Mg₅ZnSe₃Te₃ in No. 156 by PBEsol → cell volume per atom 29 Å^3/atom
BTe in No. 164, with the lattice vectors of BSe by r2SCAN+D3(BJ) → average nearest-neighbor distance 1.903 angstrom, mean Te-site bond distance (CN = 3) 2.165 angstrom
Ba₅V₅O₁₄ in No. 164, (0001) plane strained biaxially by +1.5% by vdW-DF2 → magnetic moment per atom 0.2 μB/atom
BaNiCu₂ in No. 166 by HISS → calculated band-gap energy 0.0 eV